Computed values

Q: What does HSE06 + SOC give for GaAs0.5625Sb0.4375/In0.5Al0.5P on GaAs(001)?
A: The electron barrier from the first layer into the second is -0.0290 eV, the hole barrier from the first layer into the second is 1.36 eV, the calculated first layer's gap is 0.866 eV and the calculated second layer's gap is 2.20 eV.

Q: What does HSE06 + SOC give for the In0.5Al0.1875Ga0.3125As/Al0.125Ga0.875As0.0625Sb0.9375 heterojunction, (001) orientation, at the in-plane lattice constant of InP?
A: The electron barrier from the first layer into the second is 0.661 eV, the hole barrier from the first layer into the second is -0.832 eV, the calculated first layer's gap is 0.931 eV and the calculated second layer's gap is 0.760 eV.